Calculated properties

When a C vacancy near the interface of SiO2 on 4H-SiC(11-20) (in 4H-SiC, d = 2.2 Å from interface 2, site CN = 4 (Si)) is calculated with r2SCAN (remark: one site in one model; the defect moves or rebonds away from this site; a charge may be bound only by the small cell; the same calculation in HSE06 missed its lab check), the effective correlation energy U (negative for negative-U behavior), charge state 0 is 1.75 eV and the effective correlation energy U (negative for negative-U behavior), charge state -1 is -0.35 eV.
When reacted SiHMe3 (split into C3H9Si (on O) and H (on Mo)) on 0.5 ML O(3-fold hollow)/Mo(110)-(2×1) (adsorption density 0.89 nm⁻²) is calculated with r2SCAN on r2SCAN+rVV10 geometries (remark: other products may be lower), the work function (WF) of the surface with the adsorbed species is 4.36 eV.
We ran r2SCAN on the point defect Co_{Ge} in germanium-I (spin state with total moment 2 μB for defect charge -1 and 3 μB for defect charge -2) (remark: depends on the cell's size; this level is far from its measurements; such values missed their lab check) and found that its lattice relaxation energy in charge state -1, starting from the relaxed structure of charge state -2 is 0.02 eV, its S (q = -1, from the q = -2 geometry) is 1.6, its ħΩ (charge -1, -1/-2 configuration coordinate) is 14 meV, its lattice relaxation energy in charge state -2, starting from the relaxed structure of charge state -1 is 0.03 eV, its S (q = -2, from the q = -1 geometry) is 1.9 and its ħΩ (charge -2, -1/-2 configuration coordinate) is 15 meV.
When the reaction iPrOH → OiPr* + H* (by O-H scission, opening one of the surface's Si-O bonds; iPrOH = isopropanol) on amorphous SiO2 with 4.1 OH per nm² (1.45 nm² cell) is calculated with ωB97M-V//r2SCAN+rVV10 (remark: not checked against measurements; one patch of a glass that a learned potential made; the slab has a lower form), the ΔE_rxn (separated reactants → adsorbed products) is -0.86 eV.
When an O atom (in HO2; bonded to O, and to Si of the surface; accepting an H bond from O) of reacted O3 (split into OH (with H from the slab, on Si) and HO2 (with H from the slab, on Si)) on 4H-SiC(0001) slab with one H atom bonded to each top-layer Si atom (adsorption density 1.02 nm⁻²) is calculated with HSE06 ΔSCF on r2SCAN+rVV10 geometries (remark: not checked against measurements; other products may be lower; less sure, as electrons probably drifted into a level that the hole pulls down), the core-level O 1s binding-energy shift (relative to O bonded to 2 O in gaseous O3) is -9.27 eV.
We ran LAK on r2SCAN geometries on an O atom (bonded to 3 Ga and 1 Zn; 3.76 Å from the defect) at interstitial H (charge -1; as H on metal; nearest metals In at 1.9 Å, In at 2.0 Å, Ga at 2.8 Å, Ga at 3.0 Å and In at 3.3 Å) in amorphous mixed oxide of indium, gallium and zinc in the atomic proportions 2:2:1 (remark: such values missed their lab check; a learned potential made the glass; usually not the lowest form at this charge; the sign means little, as η is near 1) and found that its C_Q (e²qQ/h) of ¹⁷O is 1.80 MHz.
When the V_{O}–N_{O} complex in disilicon dinitride oxide in Cmc21 (charge +2, spin 1/2, about Cs symmetry, nucleus: N with 3 Si at 1.70 to 1.73 Å, 2.78 Å from the atom with the most spin, mean of 2 alike) is calculated with HSE06, the ¹⁴N HFC principal value Aii (lowest in magnitude) is -0.34 MHz, the ¹⁴N principal hyperfine coupling constant (middle by magnitude) is -0.47 MHz, the largest-magnitude principal component of the nitrogen-14 hyperfine interaction is 5.49 MHz and the core spin-polarisation contribution to the ¹⁴N Fermi contact term is -1.80 MHz.
When the reaction CoCp2 → C10H9Co* + H* (by C-H scission; CoCp2 = bis(cyclopentadienyl)cobalt) on clean (0001) surface of ruthenium (surface cell area 1.01 nm²) is calculated with r2SCAN+rVV10 (remark: this method missed its lab check on barriers), the ΔE‡ (from the adsorbed state) is 0.31 eV and the ETS relative to the separated reactants is -1.61 eV.
We ran ωB97M-V//ωB97X-D3(BJ) on the gas-phase dissociative electron attachment e⁻ + PbF3 → PbF2⁻ + F (remark: not checked against measurements) and found that its reaction threshold energy from thermochemistry at 0 K is 0.17 eV.
When a rutile TiO2 supercell (8 formula units) containing 2 oxygen vacancies and 2 Zn substituting for Ti (most stable configuration found, fully relaxed cell, P1 symmetry, parent rutile axes a ≤ b, monodomain response at 0 K and fixed strain) is calculated with LDA (remark: the same calculation in r2SCAN+rVV10 missed its lab check; the rutile cell is probably only metastable; the cell is polar, so this may be a frozen ferroelectric's response; undoped rutile TiO2 comes out much too soft), the ΔD/(ε0 ΔE) along a between E = ±1 MV/cm is 34.1, the induced dipole moment per unit volume along a at 1 MV/cm (stiffer bias polarity) is 2.92 μC/cm², the volumetric energy density on charging to 1 MV cm⁻¹ in the dielectrically stiffer sense along a is 1.45 J/cm³, the P_ind at 1 MV/cm along the more polarizable of +a and −a is 2.95 μC/cm² and the energy storage density at 1 MV/cm along the a axis, in the softer sense is 1.47 J/cm³.
When the CsCl-type NiAl(110) / about 10 Å of melt-quenched TaN / CsCl-type NiAl(110) junction (mean across 3 small structures, listed from the bottom, parallel close-packed rows) is calculated with r2SCAN (remark: this method missed its lab check; a learned potential made the glass), the unrelaxed work of separation at the weakest rigid cut is 3.22 J m⁻² and the relaxed W_sep, weakest rigid-cut plane is 2.04 J m⁻².
We ran LAK ΔSCF on r2SCAN geometries on an added O atom (bonded to 1 Ti at 1.80 Å and 2 Hf at 2.17 to 2.24 Å; 1.8 Å into the amorphous HfO2 from the electrode's outer plane) at interstitial O (1.8 Å into the amorphous HfO2 from the electrode's outer plane) in a stack of amorphous HfO2 capacitor with TiN(001) electrodes and 5.2 excess O atoms per nm² (remark: atoms' shifts narrowly missed their lab check; one small model of the interface; the stack has a lower, rebuilt form; includes a wider rearrangement of the stack; atoms move off their sites; the oxide's binding energies are probably too high) and found that its Fermi-level-referenced O 1s binding energy (calibrated with one measured line) is 529.80 eV.